Simulation summary

LC-ωPBE-D3(BJ)/SMD//B3LYP-D4 gives aqueous-phase scission of the silicon–oxygen bond in Si(OSiH₃)₂F-OSiH₃ (a molecular model for SiO₂) by HF (with 3 extra explicit water molecules and 1 M etchant, via an associative route) (remark: this method missed its lab check; the change with temperature is unreliable) a log10 of the Eyring rate per bond in s⁻¹ (80 °C, 1 mol/L of etchant) of 4.2.
r2SCAN+rVV10 predicts that the ligand transfer F* + Al(CH3)3 → CH3* + AlF(CH3)2, which hands CH3 to a top Si atom (originally bonded to 3 O and 1 F) on α-cristobalite SiO2(101) with 4.9 F per nm² (1.63 nm² cell) has a zero-point correction to the activation barrier (from the adsorbed state) of 0.03 eV, a zero-point correction to the transition-state energy (relative to the separated reactants) of 0.06 eV, a zero-point correction to the adsorption energy before reaction of 0.04 eV and a zero-point correction to the reaction energy (from the separated reactants to the separated products) of 0.04 eV.
ωB97X-D3(BJ) predicts that gaseous ZrCl4(thf) (name: tetrachloro(tetrahydrofuran)zirconium) has a shortest Zr-Cl distance (center to ligand) of 2.346 Å, a longest Zr-Cl distance (center to ligand) of 2.360 Å, a Zr-O distance of 2.301 Å, a smallest Cl-Zr-Cl angle of 97 degrees, a largest Cl-Zr-Cl angle of 119 degrees and a smallest Cl-Zr-O angle of 81 degrees.
r2SCAN+rVV10 predicts that Hf₀.₅Zr₀.₅O₂:Y (Pca2₁, 6.25% cation-site substitution, 1.56% of O sites vacant for charge balance) ((111)-oriented film at +1% epitaxial strain, biaxial, one Hf₁₅Zr₁₅Y₂O₆₃ special quasirandom structure, uniform switching in which polar layers become spacers and vice versa) (remark: this method missed its lab check; real films switch at far lower fields) has an intrinsic coercive field from the path's steepest slope (forward) of 9.6 MV/cm and an intrinsic coercive field from the path's steepest slope (backward) of 7.8 MV/cm.
HSE06 hybrid DFT gives N on Ga's site in wurtzite GaN [P63mc] (net spin 0 μB at charge +2 and 1 μB at charge +1, in a metastable form at charge +1) (remark: such energies were too low in their lab check) a vertical emission energy if radiative (electron capture at charge +2) of 1.28 eV, a vertical photoionization energy (electron release from charge +1) of 2.99 eV, a vertical emission energy if radiative (hole capture at charge +1) of 0.22 eV and a vertical photoionization energy (hole release from charge +2) of 1.94 eV.
DFT (PBEsol) gives cubic Li₂AuTl [F4̄3m] (after r2SCAN structural relaxation) (remark: the lattice has imaginary phonons at 295 K in one or more functionals) a mean Fermi velocity of 10.5 ×10⁵ m/s.
ωB97M-V//ωB97X-D3(BJ) predicts that the gas-phase dissociation MoCpH2⁻ → MoCpH + H⁻ (remark: not checked against measurements; a ground state's spin is unsure) has a dissociation energy at 0 K of 3.16 eV.
rev-vdW-DF2//r2SCAN+rVV10 gives the reaction F* + H* → HF(g) (recombinative desorption) at two neighbouring atoms of a step's edge (C-F and C-H) on otherwise H-passivated 4H-SiC(0001) surface with bilayer-high steps (lateral cell area of 2.62 nm²) (remark: r2SCAN+rVV10 missed its lab check on barriers; a higher saddle may lie on the way; a spin crossing wasn't calculated; other bonds change too; the surface rearranged as it relaxed) an activation barrier of 3.04 eV.
transition-state theory on optB88-vdW//r2SCAN+rVV10 gives the reaction APTES → C9H22NO3Si* + H* (by N-H scission; APTES = (3-aminopropyl)triethoxysilane) on OH-terminated amorphous HfO₂ (6.7 OH nm⁻²) (cell footprint 1.19 nm², gas pressure set to 10 Pa) (remark: r2SCAN+rVV10 missed its lab check on sticking probabilities; a by-product's leaving isn't counted; a higher saddle may lie on the way; an unconfirmed saddle; one patch of a glass that a learned potential made; the product can fall back, so it assumes a further step that takes 1 s; with estimated vibrations) a log10 of the net rate per site in s⁻¹, ignoring competing reactions (150 °C) of -10.9, a log10 of the net rate per site in s⁻¹, ignoring competing reactions (250 °C) of -8.8, a log10 of the net rate per site in s⁻¹, ignoring competing reactions (350 °C) of -8.1 and a log10 of the net rate per site in s⁻¹, ignoring competing reactions (450 °C) of -9.3.
binary-encounter-Bethe (BEB) theory on Hartree-Fock orbitals with an ωB97M-V threshold gives gaseous TaF5(thf) (name: pentafluoro(tetrahydrofuran)tantalum) (remark: not checked against measurements; Hartree-Fock's electronic state may differ from DFT's) an electron-impact ionization rate coefficient (Maxwellian electrons, kT = 2 eV) of 7.1e-17 m³/s, an electron-impact ionization rate coefficient (Maxwellian electrons, kT = 3 eV) of 9.6e-16 m³/s, an electron-impact ionization rate coefficient (Maxwellian electrons, kT = 5 eV) of 1e-14 m³/s and an electron-impact ionization rate coefficient (Maxwellian electrons, kT = 10 eV) of 7.7e-14 m³/s.
scalar-relativistic r2SCAN gives a free pair of neutral aluminum and iron atoms (lowest electronic state found, unrestricted calculation) a net number of unpaired spins (1 Å apart) of 1, a net number of unpaired spins (1.1 Å apart) of 1, a net number of unpaired spins (1.2 Å apart) of 3, a net number of unpaired spins (1.3 Å apart) of 3, a net number of unpaired spins (1.4 Å apart) of 3 and a net number of unpaired spins (1.5 Å apart) of 3.
RPBE gives the Hf adatom on the Al-terminated D0_22-Al₃Hf(112) surface (surface reconstructed within the as-cleaved cell, lowest-energy structure found) (remark: the same calculation in r2SCAN missed its lab check on pure metals' adatoms; its lowest form is Hf on Al's site plus Al adatom; a lower path may exist; no saddle was resolved above the path's highest minimum; the saddle point is unconfirmed; uses lower magnetic states in which it wasn't relaxed) a saddle-point energy relative to the unreconstructed defect (across [11-1]) of 0.51 eV.
ωB97M-V with measured sublimation enthalpies gives the reaction Ru(Me-amd)2(CO)2(g) + 1/2 SiH(CH3)3(g) → Ru(s) + 1/2 Si(CH3)3(N(C(CH3)(NCH3))(CH3))(g) + 2 CH3NHCHCH2(g) + 2 CO(g) + 1/2 N2(g) (Me-amd: N,N'-dimethylacetamidinate) (remark: this method missed its lab check) a reaction enthalpy at 298 K of 0.96 eV.
r2SCAN with a full core hole gives an O atom (neighbours Zn at 1.90 Å (which has 3 O), Zn at 1.96 Å (4 O), Zn at 1.97 Å (4 O), Zn at 2.00 Å (4 O); 2.68 Å from the defect) at an O vacancy (charge +2; the missing O was bonded to 1 In and 2 Zn; nearest metals In at 2.1 Å, Zn at 2.3 Å, Zn at 3.0 Å, Ga at 3.3 Å and Zn at 3.4 Å) in amorphous oxide with a metal composition of In:Ga:Zn = 1:3:6 (remark: such values missed their lab check; a learned potential made the glass) a shift of the onset of the O K-edge absorption (relative to the same atom without the defect) of -0.17 eV and a shift of the centroid of the O K-edge absorption (relative to the same atom without the defect) of -0.17 eV.
CCSD(T)//ωB97X-D3(BJ) predicts that gaseous TeO2F2 (name: difluorodioxotellurium) has an adiabatic electron affinity of 3.09 eV.
HSE06 ΔSCF on r2SCAN+rVV10 geometries predicts that a Cl atom (bonded to 2 Ti of the surface) of the adsorbed product of the step MoO2Cl* → MoO2* + Cl* (earlier: MoO2Cl2 dissociates at its bond to Cl) on pristine (101) facet of anatase TiO₂ (at a coverage of 0.86/nm²) (remark: not checked against measurements; the product may have lower forms) has a core-level Cl 2p3/2 binding-energy shift (relative to Cl bonded to Mo in gaseous MoO2Cl2) of -2.58 eV.